First-principles data

Calculations on Ba3GeO5 (space group P-43m) with TM yield a calculated smallest direct gap of 2.235 eV. Calculations on Ti4BN3 (space group Pm-3m) with HSE06 yield a formation energy of -1.57 eV/atom. With vdW-DF3-opt2, we obtain for Rb2Ag2SeTe (space group P-6m2) (-2% biaxial strain in the (10-10) plane) (remark: without LO-TO splitting) a highest Γ-point phonon frequency of 168 cm^-1. Calculations on CuInSSe (space group I212121) with vdW-DF3-opt2 yield a min. optical phonon freq. at Γ (imag. as negative) of 56.32 cm^-1.